DFT results

Crystal & Symmetry & System & Method & Remark & Result \\
\hline
o-hafnium dioxide & No. 29 & Hf-site Sc paired with O-site N, charge +3, spin 1/2, on the O site with 3 Hf at a mean 2.10 Å, about C1 symmetry, nucleus: O with 1 N at 1.34 Å, 1 Sc at 2.14 Å and 2 Hf at 2.36 to 2.81 Å, 1.34 Å from the atom with the most spin & r2SCAN on HSE06 geometries & the electron may be partly the host's own; in a test radical the isotropic part was over 25% off the all-electron value & isotropic ¹⁷O hyperfine coupling a -28.7 MHz; axial ¹⁷O hyperfine coupling b (A∥ = a + 2b) -34.5 MHz \\
α-aluminium oxide & No. 167 & Al-site Y paired with O-site F, charge 0, spin 1/2, about C1 symmetry, nucleus: O with 3 Al at 1.77 to 1.91 Å and 1 Y at 2.22 Å, 2.22 Å from the atom with the most spin & HSE & this charge is never the stable one & isotropic ¹⁷O hyperfine coupling a -56.9 MHz; axial ¹⁷O hyperfine coupling b (A∥ = a + 2b) -7.91 MHz; quadrupole coupling eQVzz/h of ¹⁷O 2.70 MHz; field-gradient asymmetry η 0.21; net spin on the atom (in its Voronoi cell) 0.069 electrons; net s spin on the atom (in its PAW sphere) 0.006 electrons \\